DFT results

ferroelectric orthorhombic HfO2, carbon on the oxygen site adjacent to lanthanum on the hafnium site, in its lowest form at each charge
functional: HSE06
remark: the supercell may bias an open shell's anisotropy; a charge isn't stable at this strain; not checked against measurements
change in formation energy at +2% biaxial strain in the (001) plane (charge 0): -501 meV
change in formation energy at +1% strain under uniaxial stress along [100] (charge 0): -135 meV

4H-SiC, boron on the carbon site adjacent to germanium on the silicon site, in its lowest form at each charge
functional: HSE06
remark: the spin is unsure; a charge isn't stable at this strain; not checked against measurements
change in formation energy at +2% biaxial strain in the (001) plane (charge +1, Fermi level at the valence band top): -151 meV